monoclinic Ta-W-Mo compound TaW2Mo8(001) (space group C2/m), 11.9 Å film by HSE06 => electron work function 4.0 eV